Calculated properties

formula & theory & minimum adsorbate–surface Al–Rh distance [Å] & shortest adsorbate-surface Al-Al bond length [Å] & minimum adsorbate–surface F–Al distance [Å] & longest Al–F bond in the adsorbed species [Å] \\
\hline
AlF2 adsorbed on Al/Rh-terminated RhAl(110) & rev-vdW-DF2 & 2.52 & 2.72 & 1.94 & 1.81 \\